* MgSbS2Br (space group C2/m): a fit to the RPA's screening (on r²SCAN's bands) inverse screening radius 1.23 Å⁻¹